DFT-PBEsol predicts that Ir2CeP2 (100) (P4/nmm) (d_slab = 4.1 Å) has a density of states within about 0.2 eV of the Fermi level of 1.192 states/eV per atom.

As measured, Ru (P63/mmc) has a = 2.699, c = 4.273 Å (hcp) and a density of 12.41 g/cm³ (hexagonal, 293 K). DFT-PBEsol gives elemental ruthenium a lattice constant a of 2.692 Å, a lattice constant c of 4.245 Å, a density of 12.60 g/cm³, a mean distance to the nearest neighbour of 2.631 Å and a shortest distance between two atoms of 2.631 Å.

HSE06@PBE predicts that a two-dimensional crystal of MoWSe3Te (C2/m) (1L) has a computed band gap of 1.84 eV.

SevenNet-l3i5 (machine-learned potential) gives VTaH (Cm) a bulk modulus of 174 GPa.

MS2 gives In4Al2N4AsP (Cm) (remark: doubtful: it includes the strain energy of another functional's geometry) a formation energy of -0.24 eV per atom.

rev-vdW-DF2 predicts that a neutral Pb vacancy in cubic perovskite PbSnO3 (Pm-3m) (40-atom cell, from the pure elements) (remark: doubtful: it includes the strain energy of another functional's geometry) has a formation energy of 4.60 eV.

In experiments on Cs2O (R-3m), the band gap is 2.0 eV. DFT-PBE predicts that Cs2O (R-3m) has a computed band gap of 0.53 eV.

HSE03 gives a two-dimensional crystal of ZnSnSe2 (R3m) (2-layer-thick film) (remark: doubtful) an ionization energy of 6.70 eV.

r2SCAN+D3(BJ) gives Ge substituting for N (site 1 of 3) in In2Al2N3P (Pmm2) (16.7% Ge) a density of states within about 0.4 eV of the Fermi level of 0.255 states/eV per atom.

DFT (LDA) gives Ga4AgCuLi2S8 (Amm2) a computed band gap of 1.24 eV.

DFT-PBE gives a neutral missing Si atom (site 1 of 2) in YSi2TaO8 (I-4m2) (36-site supercell, all Δμ = 0 relative to the elemental phases) (remark: doubtful) a formation energy of 10.74 eV.

optB88-vdW predicts that AlInAsSb (11-20) (R3m) (d_slab = 8.6 Å) (remark: doubtful: it includes the strain energy of another functional's geometry) has a surface energy of 0.45 J/m².